Relaxed structures from a DFT study of interstitial H near the interface of HfSiO4 on Si(001)

They can include metastable forms and reference structures, such as a clean host or a free molecule. Learned potentials proposed many of the starting structures, and made any amorphous part.

A periodic cell (H5Hf19O88Si123, charge -1), relaxed in HSE06:
235
Lattice="10.8885 0 0 0 10.8885 0 -1.2979 0.0441 32.6726" pbc="T T T"
O 1.189 3.937 0.109
O 3.584 6.829 0.098
O 9.242 1.426 0.177
Si 4.815 5.783 0.44
Si 0.244 5.231 0.477
Si 5.627 10.262 0.514
Si 8.103 2.503 0.643
Si 10.347 0.345 0.712
Si 2.535 7.933 0.74
Si 7.423 8.664 0.671
Si 2.27 2.889 0.776
Si 9.321 4.186 1.745
Si 6.487 1.252 1.799
Si 6.438 6.875 1.81
Si 3.84 4.161 1.915
Si 3.831 9.526 1.886
Si 9.186 9.577 1.914
Si 1.034 1.413 2.067
Si 1.099 6.73 2.08
Si 7.878 5.491 3.096
Si 5.185 2.696 3.164
Si 10.553 8.174 3.239
Si 2.458 10.886 3.249
Si 7.855 0.034 3.305
Si 10.569 2.85 3.302
Si 5.114 8.146 3.3
Si 2.5 5.43 3.399
Si 6.556 4.092 4.506
Si 3.801 1.39 4.582
Si 9.221 1.431 4.62
Si 9.181 6.819 4.571
Si 1.072 9.525 4.582
Si 6.492 9.533 4.629
Si 1.073 4.103 4.693
Si 3.814 6.826 4.714
Si 10.608 0.032 5.924
Si 5.211 5.427 5.949
Si 5.136 0.027 5.961
Si 2.437 2.709 5.984
Si 7.867 2.775 5.961
Si 10.565 5.492 5.961
Si 2.413 8.199 5.994
Si 7.856 8.168 5.968
Si 1.073 1.351 7.335
Si 6.506 1.396 7.3
Si 3.814 4.092 7.299
Si 9.23 4.119 7.333
Si 1.039 6.838 7.32
Si 6.523 6.799 7.347
Si 3.779 9.564 7.34
Si 9.243 9.552 7.28
Si 7.872 0.017 8.628
Si 2.431 5.465 8.626
Si 2.426 0.014 8.719
Si -0.292 2.735 8.664
Si 5.159 2.745 8.669
Si 7.882 5.458 8.719
Si -0.304 8.204 8.668
Si 5.142 8.179 8.676
Si 3.814 1.397 10.034
Si 9.211 1.37 10.001
Si 1.095 4.103 9.994
Si 3.759 6.817 10.019
Si 9.241 6.852 10.044
Si 6.529 9.549 10.011
Si 6.5 4.09 10.059
Si 1.056 9.524 10.056
Si -0.261 5.469 11.34
Si 5.182 0.029 11.371
Si 7.853 2.695 11.393
Si 2.471 2.781 11.371
Si 5.123 5.476 11.381
Si 2.414 8.155 11.417
Si 7.866 8.199 11.403
Si -0.332 10.898 11.358
Si 1.075 1.386 12.618
Si 9.237 4.113 12.643
Si 6.468 6.841 12.738
Si 3.824 9.55 12.7
Si 6.511 1.342 12.816
Si 3.812 4.128 12.795
Si 1.064 6.769 12.788
Si 9.214 9.565 12.774
Si -0.259 2.756 13.932
Si 2.424 0.038 13.962
Si 7.834 5.415 13.996
Si -0.347 8.136 14.082
Si 5.155 8.241 14.137
Si 5.173 2.756 14.155
Si 2.454 5.46 14.199
Si 7.856 10.863 14.219
Si 9.296 1.468 15.334
Si 1.107 9.512 15.294
Si 3.715 1.393 15.393
Si 1.04 4.018 15.423
Si 9.066 6.828 15.385
Si 6.581 4.096 15.507
Si 3.827 6.879 15.544
Si 6.525 9.474 15.682
Si -0.101 0.152 16.528
Si -0.527 5.32 16.545
Si 5.611 5.879 16.68
Si 2.078 2.384 16.799
Si 8.287 3.017 16.789
Si 2.683 8.56 16.782
Si 4.879 10.794 16.752
Si 7.331 7.524 16.914
O 1.171 1.035 17.084
O 9.277 4.275 17.181
O 3.813 9.663 17.403
O 0.231 6.227 17.647
H 10.064 10.371 17.636
O 5.298 0.849 18.022
O 8.013 2.204 18.132
H 5.235 5.464 18.052
O 1.985 8.32 18.242
O 2.388 2.877 18.299
O 7.658 7.491 18.522
H -0.245 2.263 18.561
Hf 0.557 7.165 19.308
Si 4.811 1.022 19.551
O 3.22 0.576 19.664
Hf 9.158 1.92 19.757
O 9.86 8.595 19.789
O -0.051 0.395 19.866
Hf 1.46 2.104 19.931
Hf 3.113 9.391 19.924
O 8.063 0.265 20.007
O 4.147 7.743 19.967
O 2.004 6.189 20.111
O 5.141 2.473 20.153
O 4.416 5.059 20.224
O 9.878 5.965 20.163
O 8.481 3.715 20.423
Hf 8.236 7.323 20.435
O 1.232 9.011 20.44
O 5.493 10.667 20.378
O 0.081 3.423 20.538
Si -0.208 9.813 20.535
Si 3.534 6.368 20.619
Si 9.8 4.478 20.908
O 2.766 3.144 21.018
Si 4.276 3.617 20.953
Si 7.007 10.574 21.05
O 7.417 9.003 21.298
O 7.02 6.258 21.704
O 1.413 0.978 21.91
O 3.157 9.761 21.991
O 9.454 1.716 22.055
O -0.64 9.918 22.08
O 3.514 6.597 22.194
O 7.054 0.637 22.368
O 9.189 7.449 22.441
O 4.912 3.857 22.475
O 9.838 4.836 22.482
Si 2.683 0.275 22.689
O 3.85 1.318 22.935
O 5.513 9.115 22.95
Si 8.109 1.716 23.004
Hf -0.156 0.429 23.272
O 7.407 3.128 23.295
Hf 6.554 5.015 23.322
Hf 7.118 8.036 23.261
Si 9.53 6.159 23.364
Hf 4.011 8.029 23.454
O 5.594 6.79 23.954
O 1.904 7.982 24.041
O 1.862 10.865 24.075
Hf 4.532 2.685 24.165
O 8.121 5.987 24.169
O 8.888 0.984 24.271
O -0.126 6.251 24.381
O 7.784 9.12 24.72
O -0.255 10.057 24.95
O 5.726 1.367 24.964
Si 1.233 6.838 24.98
O 5.631 4.319 25.169
O 2.362 5.687 25.235
O 2.982 3.144 25.315
O 3.791 9.092 25.31
Hf 1.653 9.46 25.702
Hf 8.823 10.337 25.757
Si 2.507 4.401 26.212
O 0.962 7.705 26.315
Si 5.898 1.114 26.525
Si 4.449 9.287 26.776
O 7.412 0.66 26.91
O 9.809 1.195 26.964
O 1.069 4.266 26.967
O 4.976 10.785 26.974
O 5.616 8.228 27.148
Hf 5.708 4.41 27.189
O 1.201 10.669 27.207
O 5.625 2.488 27.3
O 3.59 4.626 27.434
O 8.977 9.218 27.406
O 7.619 4.707 27.747
O 3.173 9.141 27.729
Si 0.189 0.787 27.824
O 1.118 2.01 28.426
Hf 8.384 1.083 28.664
O 5.172 6.156 28.668
Si 5.782 7.667 28.681
Hf 0.589 4.086 28.805
O 9.56 3.206 28.899
Si 8.468 8.898 28.892
Si 8.637 4.591 28.994
O 7.381 7.687 29.001
O 3.538 0.832 29.134
O -0.932 5.601 29.084
O -0.606 0.3 29.186
O 7.835 10.263 29.478
Si 2.298 1.684 29.603
O 5.243 3.807 29.565
Hf 3.68 5.044 29.703
O 1.607 5.709 29.665
O 4.924 8.549 29.711
Hf 3.349 9.762 29.748
O 7.171 2.071 29.787
O -1.092 8.504 29.815
O 2.4 3.301 29.903
O 1.597 8.766 30.004
O 7.716 4.544 30.338
Si 6.545 3.391 30.433
Hf 0.166 7.016 30.412
O 1.549 0.665 30.631
Hf 0.165 10.097 30.748
O 3.957 5.391 31.601
O 3.848 10.295 31.648
O -0.951 6.095 31.748
O 6.121 3.18 31.972
H 6.548 8.32 31.973
O 0.365 8.425 32.094
O -1.054 10.786 32.074
H 1.666 2.23 32.352

A periodic cell (H5Hf19O88Si123, charge -1), relaxed in HSE06:
235
Lattice="10.8885 0 0 0 10.8885 0 -1.2979 0.0441 32.6726" pbc="T T T"
O 1.219 3.93 0.109
O 3.611 6.815 0.113
O 9.269 1.42 0.177
Si 4.838 5.766 0.449
Si 0.264 5.215 0.485
Si 5.633 10.237 0.459
Si 10.366 0.335 0.724
Si 8.126 2.492 0.654
Si 2.557 7.92 0.737
Si 7.443 8.649 0.653
Si 2.297 2.878 0.778
Si 6.5 1.226 1.782
Si 9.348 4.17 1.76
Si 6.47 6.862 1.81
Si 3.867 4.144 1.925
Si 3.857 9.517 1.872
Si 9.201 9.562 1.915
Si 1.063 1.402 2.071
Si 1.12 6.72 2.082
Si 7.912 5.483 3.109
Si 5.216 2.677 3.168
Si 10.577 8.164 3.247
Si 7.871 0.019 3.303
Si 10.602 2.835 3.313
Si 5.145 8.14 3.295
Si 2.493 10.877 3.253
Si 2.528 5.422 3.403
Si 6.591 4.075 4.515
Si 3.836 1.375 4.597
Si 9.248 1.413 4.622
Si 9.217 6.805 4.591
Si 1.107 9.513 4.588
Si 6.521 9.519 4.639
Si 1.108 4.09 4.703
Si 3.849 6.816 4.714
Si 10.642 0.021 5.933
Si 5.174 0.013 5.98
Si 2.474 2.7 6.001
Si 7.907 2.759 5.972
Si 5.248 5.418 5.957
Si 10.607 5.474 5.981
Si 2.453 8.186 6.003
Si 7.889 8.159 5.984
Si 6.552 1.381 7.318
Si 3.856 4.083 7.315
Si 1.09 6.821 7.337
Si 9.283 9.54 7.296
Si 1.105 1.341 7.352
Si 9.273 4.097 7.353
Si 6.562 6.784 7.365
Si 3.82 9.545 7.36
Si -0.251 2.72 8.703
Si 5.208 2.739 8.682
Si 7.927 5.441 8.734
Si 2.487 5.458 8.658
Si -0.262 8.183 8.675
Si 5.186 8.164 8.707
Si 2.462 10.888 8.73
Si 7.922 10.897 8.657
Si 3.862 1.383 10.036
Si 1.144 4.1 10.025
Si 6.587 9.53 10.04
Si 9.253 1.354 10.056
Si 6.549 4.077 10.083
Si 3.821 6.799 10.072
Si 9.294 6.83 10.059
Si 1.096 9.499 10.063
Si 5.229 0.022 11.379
Si 7.896 2.704 11.444
Si 2.534 2.77 11.38
Si -0.215 5.461 11.381
Si 5.213 5.467 11.44
Si 2.451 8.147 11.443
Si 7.923 8.163 11.429
Si -0.284 10.849 11.39
Si 1.142 1.355 12.605
Si 9.262 4.144 12.702
Si 3.873 9.545 12.707
Si 6.53 1.339 12.845
Si 3.882 4.104 12.819
Si 1.099 6.779 12.836
Si 6.591 6.8 12.82
Si 9.27 9.501 12.823
Si -0.218 2.712 13.882
Si 2.508 0.057 13.983
Si 5.21 8.229 14.12
Si 5.22 2.754 14.236
Si 2.517 5.449 14.191
Si 8.059 5.535 14.179
Si -0.261 8.144 14.209
Si 7.875 10.823 14.199
Si 9.35 1.397 15.268
Si 1.11 3.953 15.337
Si 1.228 9.575 15.353
Si 3.735 1.381 15.496
Si 6.698 4.101 15.515
Si 3.914 6.852 15.529
Si 6.542 9.467 15.676
Si 9.395 6.971 15.863
Si -0.073 0.165 16.573
Si -0.36 5.124 16.654
Si 5.686 5.854 16.691
Si 8.355 2.899 16.751
Si 2.785 8.523 16.775
Si 4.931 10.784 16.827
Si 2.054 2.418 16.856
Si 7.346 7.553 16.925
O 9.419 4.059 17.216
H -0.591 7.789 17.211
O 0.94 1.253 17.339
O 3.87 9.641 17.516
H 10.056 10.307 17.597
O 0.589 5.657 17.852
O 5.344 0.819 18.122
O 8.131 2.007 18.069
H 5.276 5.489 18.07
O 2.095 8.176 18.209
O 2.363 2.979 18.339
O 7.496 7.632 18.558
Hf 0.487 7.162 19.066
O 3.117 0.684 19.604
Si 4.742 1.039 19.603
O -0.42 0.511 19.813
O 9.875 8.585 19.78
Hf 3.154 9.447 19.829
Hf 8.756 1.766 19.935
Hf 1.461 2.127 19.934
O 9.708 5.927 19.933
O -0.179 3.292 20.119
O 4.106 7.776 20.122
O 5.022 2.504 20.202
O 4.193 5.102 20.231
O 1.242 9.398 20.187
O 7.423 0.449 20.326
O 1.823 6.437 20.308
O 8.266 3.681 20.422
Hf 8.211 7.362 20.363
Si -0.272 9.891 20.45
O 5.138 10.583 20.49
Si 9.658 4.44 20.662
Si 3.386 6.436 20.721
Si 4.156 3.67 20.976
O 2.629 3.191 21.072
O 7.549 9.046 21.299
Si 6.554 10.402 21.451
O 7.004 6.279 21.668
O 1.328 0.995 21.872
O 3.096 9.782 22.039
O -0.63 9.936 22.026
O 9.262 1.688 22.11
O 9.909 4.795 22.235
O 3.52 6.597 22.31
O 9.229 7.41 22.375
O 4.838 3.92 22.465
O 5.67 9.27 22.613
Si 2.602 0.32 22.686
O 6.853 0.581 22.682
O 3.773 1.369 22.922
Si 7.955 1.689 23.126
Si 9.604 6.063 23.202
Hf 7.277 8.038 23.191
Hf -0.241 0.426 23.274
Hf 6.499 5.083 23.287
Hf 4.05 8.215 23.294
O 7.239 3.115 23.363
O 5.669 6.98 23.875
O 8.201 5.888 24.041
O 2.009 8.007 24.02
O 1.785 0.033 24.073
Hf 4.553 2.701 24.158
O -0.014 6.181 24.175
O 8.849 1.019 24.353
O 7.786 9.138 24.69
Si 1.274 6.83 24.878
O -0.291 10.049 24.93
O 5.632 1.335 25.026
O 5.59 4.407 25.163
O 2.379 5.691 25.234
O 3.891 9.206 25.177
O 3.002 3.153 25.305
Hf 1.668 9.453 25.683
Hf 8.813 10.339 25.783
Si 2.506 4.403 26.202
O 0.89 7.703 26.185
Si 5.865 1.111 26.581
Si 4.463 9.279 26.694
O 7.397 0.68 26.93
O 1.06 4.256 26.944
O 9.789 1.186 26.973
O 5.59 8.176 27.069
O 5.01 10.742 27.065
Hf 5.69 4.431 27.183
O 1.164 10.651 27.19
O 5.602 2.506 27.317
O 3.571 4.618 27.443
O 8.96 9.211 27.417
O 3.119 9.118 27.559
O 7.607 4.714 27.734
Si 0.172 0.775 27.824
O 1.097 2.005 28.416
O 5.17 6.138 28.642
Si 5.764 7.653 28.615
Hf 8.375 1.087 28.68
Hf 0.576 4.088 28.783
O 9.546 3.207 28.888
Si 8.449 8.898 28.905
Si 8.622 4.593 28.982
O 7.351 7.695 28.975
O 3.505 0.837 29.087
O -0.945 5.602 29.067
O -0.615 0.292 29.192
O 7.821 10.264 29.49
Si 2.276 1.686 29.591
O 5.229 3.803 29.589
O 4.878 8.55 29.602
Hf 3.668 5.032 29.705
O 1.593 5.706 29.654
Hf 3.326 9.768 29.679
O 7.161 2.076 29.797
O -1.117 8.495 29.829
O 2.38 3.3 29.893
O 1.588 8.775 29.938
O 7.706 4.553 30.327
Si 6.541 3.398 30.447
Hf 0.149 7.002 30.407
O 1.545 0.663 30.624
Hf 0.167 10.088 30.747
O 3.959 5.383 31.598
O 3.844 10.253 31.587
O -0.946 6.077 31.747
O 6.142 3.187 31.99
H 6.58 8.292 31.96
O 0.408 8.403 32.069
O -1.038 10.764 32.086
H 1.694 2.224 32.351

A periodic cell (H9Hf38O176Si246, charge +1), relaxed in HSE06:
469
Lattice="10.8885 10.8885 0 -10.8885 10.8885 0 -1.2979 0.0441 32.6726" pbc="T T T"
O 1.191 3.942 0.093
O 3.595 6.82 0.094
O 1.191 14.828 0.095
O 3.595 17.707 0.093
O -1.642 12.317 0.157
O 9.246 12.318 0.158
Si 0.24 5.228 0.478
Si 4.822 5.774 0.457
Si -5.261 10.248 0.465
Si 5.627 10.25 0.464
Si 0.243 16.115 0.477
Si 4.823 16.662 0.451
Si -3.463 8.659 0.647
Si 7.424 8.66 0.647
Si -2.783 13.389 0.634
Si 8.105 13.39 0.636
Si 2.55 7.928 0.733
Si -0.539 11.236 0.704
Si 10.349 11.238 0.707
Si 2.551 18.815 0.736
Si 2.27 2.89 0.764
Si 2.272 13.777 0.764
Si -1.569 4.184 1.741
Si -1.568 15.072 1.738
Si -4.442 6.877 1.805
Si 6.447 6.878 1.807
Si -4.402 12.132 1.772
Si 6.486 12.132 1.773
Si 3.839 4.152 1.915
Si -7.044 9.528 1.865
Si 3.843 9.528 1.864
Si -1.703 9.578 1.897
Si 9.184 9.578 1.898
Si 3.841 15.041 1.912
Si 1.037 1.417 2.06
Si 1.103 6.731 2.07
Si 1.038 12.304 2.058
Si 1.103 17.619 2.071
Si -3.004 5.493 3.1
Si -3.003 16.381 3.099
Si -0.332 8.18 3.232
Si -8.42 10.886 3.24
Si 2.468 10.886 3.239
Si -5.696 13.575 3.159
Si 5.193 13.576 3.159
Si -0.332 19.068 3.232
Si -0.315 2.852 3.3
Si -5.765 8.153 3.293
Si 5.123 8.154 3.293
Si -3.034 10.922 3.291
Si 7.854 10.922 3.292
Si -0.314 13.74 3.297
Si 2.505 5.433 3.394
Si 2.507 16.32 3.393
Si -4.326 14.976 4.501
Si 6.563 14.976 4.502
Si -1.698 6.822 4.57
Si -4.388 9.537 4.625
Si 1.081 9.528 4.575
Si 6.5 9.537 4.626
Si -7.081 12.276 4.58
Si -1.666 12.32 4.609
Si 3.808 12.276 4.58
Si 9.222 12.32 4.611
Si -1.698 17.71 4.57
Si 1.08 20.416 4.575
Si 1.079 4.107 4.69
Si 3.821 6.831 4.706
Si 1.08 14.994 4.688
Si 3.821 17.718 4.706
Si -0.274 10.924 5.921
Si 10.614 10.924 5.922
Si -5.67 16.318 5.946
Si 5.219 16.317 5.947
Si 2.445 2.713 5.984
Si -0.314 5.495 5.965
Si -3.023 8.172 5.969
Si 2.422 8.202 5.993
Si 7.865 8.172 5.969
Si -5.743 10.916 5.964
Si 5.145 10.917 5.965
Si 2.445 13.601 5.984
Si -3.013 13.664 5.961
Si 7.875 13.664 5.963
Si -0.312 16.383 5.963
Si 2.422 19.09 5.993
Si -1.649 4.121 7.335
Si -4.356 6.801 7.345
Si 1.052 6.841 7.322
Si -7.1 9.565 7.343
Si -1.635 9.555 7.28
Si 3.788 9.565 7.343
Si 9.252 9.555 7.28
Si -9.812 12.248 7.335
Si 1.076 12.247 7.335
Si -4.371 12.285 7.301
Si 6.516 12.285 7.304
Si -7.065 14.984 7.299
Si -1.648 15.009 7.333
Si 3.823 14.984 7.3
Si -4.357 17.69 7.345
Si 1.052 17.728 7.322
Si 2.444 5.469 8.636
Si -3.004 10.907 8.637
Si 7.884 10.907 8.639
Si 2.444 16.357 8.637
Si -0.284 2.743 8.681
Si -2.996 5.462 8.721
Si -5.734 8.181 8.686
Si -0.291 8.208 8.669
Si 5.154 8.181 8.686
Si -8.455 10.91 8.717
Si 2.432 10.91 8.717
Si -5.716 13.639 8.669
Si -0.284 13.631 8.681
Si 5.17 13.639 8.672
Si -2.996 16.35 8.719
Si -0.292 19.095 8.669
Si -1.671 1.374 10.018
Si 1.108 4.114 10.013
Si -7.114 6.819 10.034
Si 3.773 6.819 10.033
Si -1.633 6.855 10.042
Si 6.543 9.549 10.025
Si -4.344 9.55 10.024
Si -7.063 12.291 10.028
Si -1.671 12.262 10.018
Si 3.822 12.29 10.032
Si 1.107 15.002 10.013
Si -1.634 17.742 10.041
Si -4.376 4.094 10.062
Si -9.822 9.53 10.053
Si 1.066 9.531 10.055
Si -4.376 14.984 10.06
Si -3.036 2.702 11.412
Si -5.745 5.475 11.4
Si -0.25 5.488 11.361
Si -8.461 8.17 11.422
Si -2.999 8.195 11.415
Si 2.425 8.169 11.424
Si -11.204 10.898 11.368
Si -5.7 10.927 11.374
Si -0.317 10.899 11.371
Si 5.187 10.925 11.375
Si -3.035 13.591 11.411
Si -8.393 13.672 11.378
Si 2.491 13.672 11.382
Si -5.747 16.363 11.398
Si -0.25 16.378 11.36
Si -3 19.081 11.416
Si -1.638 4.117 12.649
Si -9.782 12.269 12.618
Si 1.099 12.272 12.626
Si -1.639 15.008 12.647
Si -7.05 9.56 12.705
Si 3.835 9.558 12.707
Si -4.388 6.834 12.751
Si 1.073 6.804 12.81
Si -1.654 9.564 12.792
Si -4.397 12.245 12.834
Si 6.489 12.243 12.835
Si -7.054 15.013 12.815
Si 3.833 15.011 12.816
Si -4.394 17.723 12.752
Si 1.075 17.695 12.808
Si -1.656 20.451 12.789
Si -0.231 2.754 13.912
Si -0.236 13.652 13.922
Si -3.03 5.403 14.028
Si -8.435 10.937 13.989
Si 2.446 10.933 13.99
Si -3.03 16.294 14.025
Si -0.318 8.173 14.149
Si 5.171 8.247 14.132
Si -5.708 8.252 14.126
Si -0.31 19.07 14.144
Si 2.471 5.475 14.191
Si -3.038 10.867 14.204
Si 7.848 10.862 14.202
Si -5.729 13.638 14.228
Si 5.155 13.635 14.229
Si 2.476 16.37 14.189
Si -1.573 1.445 15.277
Si -1.579 12.345 15.291
Si 1.059 4.033 15.395
Si -1.795 6.824 15.417
Si -9.724 9.568 15.377
Si 1.156 9.562 15.377
Si 1.059 14.935 15.399
Si -1.794 17.722 15.403
Si -7.015 6.877 15.524
Si 3.86 6.874 15.532
Si -7.212 12.279 15.492
Si 3.67 12.272 15.492
Si -4.276 4.072 15.555
Si -4.274 14.966 15.557
Si -4.356 9.492 15.677
Si 6.523 9.49 15.678
Si -0.499 5.29 16.557
Si -11.008 11.083 16.575
Si -0.122 11.085 16.572
Si -0.494 16.206 16.557
Si -5.254 5.875 16.69
Si -5.256 16.769 16.689
Si -2.528 2.961 16.782
Si -8.121 8.542 16.791
Si 2.736 8.526 16.808
Si -5.977 10.805 16.813
Si 4.891 10.788 16.817
Si -2.521 13.874 16.799
Si -3.554 7.539 16.879
Si -8.876 13.332 16.869
Si 2.006 13.333 16.861
Si -3.55 18.429 16.87
O -1.521 4.192 17.224
O -1.515 15.108 17.237
O -9.981 12.156 17.342
O 0.9 12.16 17.348
O 3.837 9.645 17.529
O -7.027 9.659 17.516
H -0.9 10.337 17.591
H -0.888 21.222 17.599
O 0.319 6.157 17.659
O 0.31 17.092 17.654
O -2.689 2.053 18.098
H -5.643 5.514 18.075
O -5.523 11.719 18.109
O 5.344 11.7 18.11
H -5.632 16.408 18.079
O -2.675 13.007 18.153
O -8.771 8.208 18.258
O 2.077 8.199 18.274
O -8.527 13.86 18.358
O 2.355 13.87 18.352
O -3.248 7.526 18.493
O -3.227 18.401 18.485
Hf 0.591 7.126 19.293
Hf 0.624 18.091 19.268
O -7.724 11.542 19.622
O 3.147 11.539 19.626
Si -6.101 11.897 19.602
Si 4.784 11.886 19.606
O -0.96 8.52 19.774
O -11.208 11.34 19.822
O -0.327 11.273 19.808
O -0.958 19.448 19.766
Hf -2.063 1.715 19.948
Hf -7.67 9.421 19.869
Hf 3.201 9.4 19.855
Hf -2.006 12.481 19.934
O -1.072 5.862 20.011
Hf -9.376 12.982 19.968
Hf 1.558 12.987 19.968
O -1.019 16.785 20.011
O -6.729 7.735 20.085
O 4.152 7.724 20.085
O -0.122 3.245 20.154
O -5.781 13.34 20.245
O 5.081 13.334 20.23
O -0.174 14.102 20.151
O 1.962 6.221 20.299
O -9.605 9.233 20.294
O 1.287 9.186 20.344
O -3.351 11.209 20.277
O 7.505 11.255 20.3
O -6.533 15.927 20.275
O 4.342 15.939 20.256
O 1.954 17.142 20.295
Hf -2.626 18.192 20.349
Hf -2.649 7.259 20.359
O -2.543 14.625 20.417
O -2.566 3.625 20.453
Si -0.214 9.787 20.511
O -5.676 10.544 20.46
O 5.194 10.534 20.467
Si -0.216 20.737 20.493
H -3.332 15.141 20.638
Si -1.177 4.371 20.729
Si 3.518 6.361 20.733
Si -1.061 15.328 20.736
Si 3.518 17.264 20.726
Si -6.657 14.499 21.026
Si 4.252 14.514 21.012
O -8.19 14.052 21.086
O 2.702 14.076 21.075
O -3.294 8.959 21.27
O 7.573 8.958 21.261
Si -4.277 10.324 21.443
Si 6.613 10.357 21.439
O -3.761 16.944 21.57
O -3.835 6.209 21.662
O -9.507 11.828 21.873
O 1.381 11.833 21.867
O -7.716 9.762 22.039
O 3.175 9.766 22.047
O -1.59 12.563 22.038
O -0.611 20.782 22.05
O -1.561 1.643 22.099
O -0.624 9.9 22.059
O -0.937 4.719 22.302
O -7.284 6.584 22.304
O 3.609 6.586 22.309
O -1.596 7.346 22.342
O -0.911 15.621 22.311
O -1.61 18.245 22.349
O -5.997 14.758 22.52
O 4.899 14.763 22.506
O -5.148 9.242 22.6
O 5.743 9.248 22.607
O 6.917 11.449 22.648
O -3.979 11.464 22.611
Si -8.234 11.176 22.703
Si 2.663 11.186 22.701
O -7.08 12.243 22.931
O 3.811 12.257 22.918
Si 8.021 12.55 23.117
Si -2.875 12.555 23.088
Si -1.231 6.026 23.22
Hf -3.536 7.987 23.195
Si -1.235 16.935 23.235
Hf -3.53 18.906 23.21
Hf -4.332 5.024 23.337
Hf -6.762 8.19 23.326
Hf 4.114 8.212 23.311
Hf -11.077 11.273 23.306
Hf -0.175 11.27 23.312
O -3.517 14.018 23.296
O -3.544 3.102 23.364
Hf -4.353 15.921 23.375
O 5.749 6.957 23.841
O -5.155 6.96 23.885
O -8.804 7.985 24.029
O 2.083 7.989 24.029
O -2.64 5.903 24.057
O -9.053 10.888 24.085
O 1.838 10.895 24.08
O -2.646 16.799 24.057
O 0.045 6.181 24.171
Hf -6.375 13.573 24.22
Hf 4.551 13.574 24.216
O 0.037 17.083 24.183
O -1.972 11.892 24.305
O 8.907 11.879 24.344
O -3.035 9.148 24.641
O 7.841 9.142 24.662
Si 1.332 6.82 24.884
O -0.242 10.037 24.941
Si 1.339 17.708 24.89
O -0.247 20.913 24.948
O -5.213 12.23 25.004
O 5.65 12.191 25.021
O -5.272 4.371 25.164
O 2.423 5.667 25.232
O -6.924 9.207 25.164
O 3.977 9.202 25.161
O -5.273 15.257 25.171
O 2.423 16.547 25.22
O 2.988 14.006 25.336
O -7.921 14.009 25.353
Hf -9.149 9.435 25.728
Hf 1.745 9.431 25.73
Hf -2.034 10.325 25.795
Hf 8.862 10.331 25.81
Si 2.501 4.398 26.234
O 0.94 7.689 26.188
Si 2.512 15.277 26.22
O 0.952 18.572 26.198
Si -4.982 11.994 26.564
Si 5.899 11.982 26.581
Si -6.374 9.275 26.692
Si 4.516 9.264 26.694
O -3.448 11.574 26.899
O 7.437 11.574 26.917
O -1.069 12.064 26.949
O 1.06 15.165 26.945
O -1.07 1.169 26.962
O 1.051 4.287 26.961
O 5.624 8.145 27.066
O -5.258 8.168 27.067
O -5.834 10.74 27.052
O 5.063 10.718 27.082
Hf -5.189 4.418 27.227
O -9.702 10.646 27.198
O 1.188 10.65 27.191
Hf -5.193 15.307 27.247
O -5.273 13.38 27.3
O 5.609 13.379 27.299
O -1.918 9.176 27.397
O 3.58 15.499 27.448
O -1.921 20.065 27.411
O -7.745 9.124 27.516
O 3.136 9.115 27.504
O -7.312 15.503 27.456
O -3.272 4.707 27.744
O -3.274 15.603 27.745
Si -10.69 11.665 27.829
Si 0.198 11.669 27.819
O -9.769 12.903 28.407
O 1.118 12.905 28.401
O -5.715 6.145 28.645
Si -5.106 7.653 28.622
Si 5.78 7.65 28.628
Hf -2.489 11.989 28.673
Hf 8.398 11.987 28.686
O -5.718 17.032 28.663
Hf 0.583 4.091 28.804
Hf 0.587 14.984 28.79
O -1.333 3.199 28.893
Si -2.423 8.892 28.898
O -1.332 14.091 28.883
Si -2.425 19.781 28.912
Si -2.255 4.589 28.994
O -3.521 7.69 28.987
Si -2.252 15.48 28.992
O -3.525 18.579 28.996
O -0.936 5.596 29.077
O -7.363 11.731 29.071
O 3.522 11.735 29.067
O -0.934 16.487 29.072
O -11.484 11.188 29.19
O -0.597 11.19 29.179
O -3.05 10.27 29.454
O 7.838 10.269 29.471
O -5.638 14.703 29.543
O 5.247 14.705 29.547
O -6.001 8.567 29.584
O 4.884 8.573 29.578
Si -8.589 12.579 29.586
Si 2.296 12.584 29.581
Hf 3.664 5.04 29.729
O 1.603 5.709 29.665
Hf -7.549 9.784 29.696
Hf 3.338 9.791 29.696
Hf 3.668 15.932 29.718
O 1.605 16.6 29.653
O -1.098 8.505 29.818
O -3.725 12.965 29.773
O 7.159 12.965 29.78
O -1.099 19.392 29.828
O -9.284 8.785 29.935
O 1.605 8.791 29.931
O -8.49 14.191 29.898
O 2.395 14.195 29.891
O -3.175 4.545 30.334
O -3.171 15.432 30.333
Si -4.349 3.397 30.435
Hf 0.157 7.012 30.419
Si -4.344 14.283 30.432
Hf 0.163 17.901 30.418
O -9.318 11.552 30.613
O 1.566 11.556 30.607
Hf 0.179 10.1 30.746
Hf -10.708 10.098 30.755
O 3.964 5.378 31.611
O -7.042 10.261 31.585
O 3.845 10.265 31.584
O 3.962 16.272 31.602
O -0.957 6.099 31.744
O -0.951 16.984 31.742
H -4.337 8.303 31.951
H 6.551 8.303 31.951
O -4.774 14.067 31.963
O 6.112 14.071 31.967
O 0.407 8.421 32.06
O -11.93 10.788 32.07
O -1.043 10.787 32.064
O 0.407 19.309 32.065
H -9.225 13.124 32.336
H 1.665 13.123 32.334
